Calculated properties

## low-cristobalite SiO$_{2}$(101) (single-silanol coverage: 4.9 nm⁻²), band of the O-H stretch of hydrogen-bonded OH bonded to Si (the lower in wavenumber of 2 such; one mode per cell) at the reacting site after the step Ge-O-H* + Hf(NMe2)4 → Ge-O-Hf(NMe2)3* + HNMe2 (earlier: GeCl4 binds at O-H and loses Cl as HCl, then H2O replaces the grafted group's Cl with OH, releasing HCl (three times)), 1.6 nm² supercell
r2SCAN+rVV10 results
remark: not checked against measurements; the product may have lower forms
surface-normal component of the infrared intensity per cell: 160 km/mol